First-principles data

| Crystal | Symmetry | experiment | Functional | Remark | Energy of formation [eV per atom] |
|---|---|---|---|---|---|
| Co2Cu | I4/mcm, No. 140 | - | SCAN | doubtful: it includes the strain energy of another functional's geometry | 0.39 |
| FeSi-type cobalt monosilicide | - | formation enthalpy = -100 kJ/mol, or -0.52 eV/atom (298 K) | r²SCAN | - | -0.48 |
| SrPbHf2O6 | Pmm2 | - | revTPSS | doubtful: it includes the strain energy of another functional's geometry | -3.00 |
| Eu2Cd2SiP | Pmmn | - | PBE+U | - | -0.43 |
| cubic indium nitride | - | InN (P63mc): formation enthalpy = -4.8 kcal/mol (298 K) | DFT-LDA | - | -0.17 |
| ordered In0.5Ga1.5O3 | Cm, No. 8 | - | DFT-LDA | - | -2.08 |
| niobium phosphide (NbP) | I4_1md, No. 109 | - | SevenNet-l3i5 (machine-learned potential) | - | -1.01 |
| lithium bismuthate (LiBiO3) | R-3c, No. 167 | - | revTPSS | - | -1.20 |
| MnNi2Cu2 | I4/mmm, No. 139 | - | GGA-PBE | doubtful: it includes the strain energy of another functional's geometry | 0.12 |
| Sr2SnTiO6 | Pmm2, No. 25 | - | DFT-LDA | - | -3.05 |
| ordered Sn0.5Ge0.25Si0.25 | R3m, No. 160 | - | r2SCAN+rVV10 | - | 0.20 |
| PdAu2 | Cmcm, No. 63 | - | DFT-LDA | doubtful: it includes the strain energy of another functional's geometry | -0.04 |